First-principles data

K4BaU3O12 (Im-3m)
functional: r2SCAN meta-GGA
remark: has imaginary modes
wavenumber of the most imaginary phonon mode: -76 cm⁻¹
maximum phonon wavenumber: 844 cm⁻¹

Bi3PtO7 (C2221)
functional: r2SCAN meta-GGA
remark: has imaginary modes
wavenumber of the most imaginary phonon mode: -149 cm⁻¹